Simulation summary

crystal, space group, theory, logarithmic volume derivative of the magnetic moment, incompressibility K [GPa]
trigonal lanthanum indium nitride (La9In3N2), "P-3m1, #164", r2SCAN meta-GGA, 3.50, 49.1
cubic intermetallic MnCoRhGa, "F-43m, #216", r2SCAN meta-GGA, 0.71, 169
tetragonal nickel zinc silicide (Ni9ZnSi2), "P4/mmm, #123", r2SCAN meta-GGA, 1.29, 221
CeRhGe3, I4mm, r2SCAN meta-GGA, 0.61, 105